Ti3Zn2Ga [P4/mmm], (101) surface, 8.1 Å film / HSE06 / DOS near E$_{F}$ (about ±0.2 eV): 0.773 states/eV per atom
Sc$_{4}$FeGa$_{3}$ [#123] / r2SCAN / atomic volume: 17.7 Å³/atom
Ta$_{4}$NbSe$_{4}$ [#87] / SCAN+rVV10 / theoretical VBM–CBM gap: 0.00 eV
rock-salt PbSe [Fm-3m], V substituting for Pb, 1 in 16 / PBEsol (remark: doubtful: the moment doesn't fit the electron count, so bands are partly filled on this k-mesh) / net magnetic moment of the simulation cell (spin only): 2.75 μB / highest spin magnetic moment among all atomic sites: 2.325 μB